First-principles data

Q: What does r2SCAN+rVV10 give for tetragonal K1 La1 O2 (space group P4/nmm, no. 129)?
A: The E_f is -2.7 eV per atom.

Task: estimate the DFT (r2SCAN) result for tetragonal Mg3 Mo1 N4 (space group I-42m, no. 121).
Answer: E_f -1.0 eV per atom

Task: estimate the r2SCAN+rVV10 result for tetragonal F12 Pb5 Tl2 (space group I4/mmm, no. 139).
Answer: E_f -2.4 eV per atom

Task: estimate the hybrid DFT (HSE06) result for cubic RbMgF3.
Answer: E_f -3.4 eV per atom

Task: estimate the r2SCAN+rVV10 result for rhombohedral B1 Br1 H4 Tl2 (space group R3m, no. 160).
Answer: E_f -0.3 eV per atom

Q: What does DFT (r2SCAN) give for tetragonal Li1 P1 S4 Zn1 (space group I-4, no. 82)?
A: The E_f is -0.8 eV per atom.

Task: estimate the DFT (r2SCAN) result for tetragonal Sb2 Zr1 (space group P4/nmm, no. 129) (no spin).
Answer: E_f -0.6 eV per atom

Q: What does r2SCAN+D4 give for orthorhombic Ag1 Au1 Te1 (space group Cmcm, no. 63)?
A: The E_f is 0.0 eV per atom.

Q: What does r2SCAN+rVV10 give for rhombohedral Ba2 H2 K1 N1 (space group R-3m, no. 166)?
A: The E_f is -0.6 eV per atom.

Task: estimate the r2SCAN+rVV10 result for hexagonal Br1 O6 P4 Rb1 (space group P6/mmm, no. 191).
Answer: E_f -1.7 eV per atom

Q: What does DFT (r2SCAN) give for MgZn12 (space group P6/mmm)?
A: The E_f is 0.0 eV per atom.

Q: What does DFT (r2SCAN) give for tetragonal Ag1 Ge1 In1 Se4 (space group I-4, no. 82)?
A: The E_f is -0.5 eV per atom.

Q: What does DFT (r2SCAN) give for CsNbF6 (space group R-3)?
A: The E_f is -3.4 eV per atom.

Task: estimate the DFT (PBEsol) result for hexagonal As1 Nb2 P1 (space group P-6m2, no. 187).
Answer: E_f -0.9 eV per atom

Task: estimate the DFT (r2SCAN) result for hexagonal Co1 P2 W1 (space group P6_3/mmc, no. 194).
Answer: E_f -0.5 eV per atom

Experiment gives In3 La1 (Pm-3m) a formation enthalpy of -209 kJ/mol, or -0.542 eV/atom (AuCu3 type, 298 K, calorimetry).
Q: What does DFT (r2SCAN) give for cubic In3 La1 (space group Pm-3m, no. 221)?
A: The E_f is -0.6 eV per atom.